DFT (r2SCAN) predicts that VMoFe2 [P4/mmm] has a K0 of 168 GPa. DFT (r2SCAN) gives W2SiP [P4mm] a 11 component of the elastic stiffness tensor in Voigt notation of 435 GPa, a 12 component of the elastic stiffness tensor in Voigt notation of 166 GPa, a 13 component of the elastic stiffness tensor in Voigt notation of 144 GPa, a 33 component of the elastic stiffness tensor in Voigt notation of 468 GPa, a 44 component of the elastic stiffness tensor in Voigt notation of 180 GPa and a 66 component of the elastic stiffness tensor in Voigt notation of 247 GPa. r²SCAN+rVV10 gives C12H15N7O2 [P21/m] a calculated energy band gap of 3.29 eV. DFT (r2SCAN) gives Mg3Sc4S8 [C2/m] a 46 component of the elastic stiffness tensor in Voigt notation of -0.1 GPa. DFT (r2SCAN) gives Ti3PdAu [I4mm] a plasma energy ħω_p of 2.86 eV, a r.m.s. Fermi speed of 3.12 ×10⁵ m/s, a ρλ of 19.8 ×10⁻¹⁶ Ω m², a lowest plasma frequency ωp of 1.95 eV, a plasma frequency along the direction where it is highest of 3.22 eV and a ρ × λ (best axis) of 15.9 ×10⁻¹⁶ Ω m². r²SCAN + spin-orbit coupling predicts that tantalum(V) bromide [C2/m] has a r2SCAN+SOC band gap of 2.12 eV. r²SCAN+U+rVV10 gives CsNiI3 [P63/mmc] a size of the Ni NMR quadrupolar coupling CQ of 1.69 MHz, a position of the highest-frequency peak in the nickel NQR spectrum of 0.852 MHz, a Vzz(I) of -26.9 ×10²¹ V/m², a quadrupole asymmetry parameter for iodine of 0.56, a size of the I NMR quadrupolar coupling CQ of 448 MHz and a position of the highest-frequency peak in the iodine NQR spectrum of 128 MHz. DFT (r2SCAN) predicts that La2Cu3Ga4Sn [P-4m2] has a Sn 5p electron count per atom (filled states) of 2.7 and an occupied Sn 5p band center relative to the Fermi level of -3.75 eV. DFT (r2SCAN) predicts that AgAl8 [I4/mmm] has an average net Bader charge per Ag atom of -1.22 e and an average net Bader charge per Al atom of 0.15 e. DFT (r2SCAN) gives Sr8PtAu2N [P2/m] a nearest-neighbour Sr–N distance of 2.61 angstrom, a nearest-neighbour Sr–Pt distance of 3.00 angstrom and a nearest-neighbour Sr–Au distance of 3.14 angstrom. r²SCAN+rVV10 predicts that SiAsSe3 [R-3] has an As 4s electron count per atom (filled states) of 1.9, an occupied As 4s band centre relative to the VBM of -10.73 eV, an As 4p electron count per atom (filled states) of 2.8, a Si 3p electron count per atom (filled states) of 2.4, a Se 4p electron count per atom (filled states) of 4.3 and an occupied Se 4p band centre relative to the VBM of -3.13 eV. DFT (r2SCAN) gives CaPdAl9 [P63/mmc] a CIELAB lightness of 86, a color coordinate a* of 1, a CIELAB b* (+ yellow, − blue) of -3 and a chroma C* of 3. DFT (r2SCAN) predicts that CaRh2Sn2 [P4/nmm] has an imaginary dielectric function ε2 (interband only) at 3 eV of 7.7 and an imaginary dielectric function ε2 (interband only) at 5 eV of 5.6. DFT (r2SCAN) gives ScZr2Ru5B2 [P4/mbm] a Vzz(Sc) of -1.20 ×10²¹ V/m², a quadrupole asymmetry parameter for scandium of 0.00, a size of the Sc NMR quadrupolar coupling CQ of 6.39 MHz, a position of the highest-frequency peak in the scandium NQR spectrum of 1.37 MHz, a Vzz(Zr) of 5.34 ×10²¹ V/m² and a quadrupole asymmetry parameter for zirconium of 0.21. r²SCAN+rVV10 gives C12H22CoO6 [P-1] an average on-site plus induced spin moment μs per Co of 3 Bohr magnetons. DFT (r2SCAN) predicts that SrCa(CO3)2 [C2/c] has an average Bader volume of Sr of 16.8 Å3, an average Bader volume of Ca of 11.7 Å3, an average Bader volume of C of 3.1 Å3 and an average Bader volume of O of 15.1 Å3. DFT (r2SCAN) gives Zr4AlC2 [Cmcm] a Zr 4d contribution to N(EF) in states per eV per Zr atom of 0.63, an Al 3p contribution to N(EF) in states per eV per Al atom of 0.20 and a C 2p contribution to N(EF) in states per eV per C atom of 0.11. DFT (r2SCAN) predicts that Li6CdPb [R-3m] has a Vzz(Cd) of 3.11 ×10²¹ V/m², a quadrupole asymmetry parameter for cadmium of 0.00, a Vzz(Pb) of 11.3 ×10²¹ V/m² and a quadrupole asymmetry parameter for lead of 0.00. r²SCAN shifted to the HSE06 gap predicts that Lu2WO6 [P2/c] has an optical absorption edge at 1 μm⁻¹ (direct transitions only) of 4.79 eV, a calculated energy difference ΔE (absorption onset minus band gap) of 0.05 eV, an optical absorption edge at 10 μm⁻¹ (direct transitions only) of 4.97 eV, an optical absorption coefficient for vertical transitions at a wavelength of 589 nm of 0.00 per μm and a limiting efficiency of a 0.5-micrometre-thick solar cell based on the direct absorption spectrum of 0.0 %. DFT (r2SCAN) predicts that Ta4Mo5 [I4/mmm] has a nearest-neighbour Ta–Mo distance of 2.74 angstrom and a shortest Mo–Mo distance of 2.78 angstrom. DFT (r2SCAN) predicts that TiCo5Ga2 [I4/mmm] has a magnetic polarization J of 0.85 T and a spin polarization P at the Fermi energy of -4 %. DFT (r2SCAN) predicts that Ca2Pt4InSn3 [P-4m2] has a CIELAB lightness of 82, a color coordinate a* of -5, a CIELAB b* (+ yellow, − blue) of 12 and a chroma C* of 13. DFT (r2SCAN) gives ZnPtO3 [R-3] a K0 of 182 GPa. r²SCAN+rVV10 predicts that C14H21NO4 [P-1] has a bulk-to-shear modulus ratio of 2.35, a longitudinal acoustic velocity of 3.72 km s⁻¹, a shear sound velocity of 1.94 km s⁻¹, a mean sound velocity vm of 2.17 km s⁻¹, a θ_Debye of 319 K and a κL,min of 1.0 W/mK. r²SCAN+rVV10 predicts that Cs3Ba2UTe6 [C2/m] has a calculated energy band gap of 0.95 eV. r²SCAN shifted to the HSE06 gap predicts that ScIn2NpO8 [Cmmm] has a RI at 589 nm (along a) of 2.32, a refractive index for 589 nm light polarised parallel to the b-axis of 2.20 and a refractive index n in the crystallographic c direction at λ = 589 nm of 2.38. r²SCAN+rVV10 gives La2Pd2Se [R-3m] an elastic shear modulus of 24.0 GPa, an E-modulus of 65.2 GPa, a lateral contraction ratio ν of 0.36, a mass per unit volume of 7.35 g/cm^3, an inverse volume compressibility of 75.7 GPa and an elastic anisotropy index Aᵁ of 1.5. r²SCAN shifted to the HSE06 gap predicts that Ba3RhO6 [C2/m] has an index of refraction at 29° to the b-axis for a wavelength of 589 nm of 2.89, a refractive index n at 35° from [100] (λ = 589 nm) of 3.31 and a refractive index at 589 nm at 16° to the c axis of 3.28. r²SCAN+U+rVV10 gives caesium manganese chloride [R-3m] an elastic shear modulus of 13.8 GPa, an E-modulus of 34.8 GPa, a lateral contraction ratio ν of 0.27, a mass per unit volume of 3.55 g/cm^3, an inverse volume compressibility of 24.6 GPa and an elastic anisotropy index Aᵁ of 0.23. In experiments on it, the density is 3.48 g/cm³ (CsMnCl3 I (rhombohedral, 9-layer), immersion). hybrid DFT (HSE06) predicts that C24H24MnN6O10 [P-1] has a calculated minimum vertical gap between the valence and conduction bands of 3.41 eV. hybrid DFT (HSE06) gives Ac2MgCrO6 [P21/c] a calculated energy band gap of 2.49 eV. hybrid DFT (HSE06) gives SrYAgS3 [Pnma] a calculated minimum vertical gap between the valence and conduction bands of 2.38 eV and a calculated band gap including spin-orbit coupling of 2.38 eV.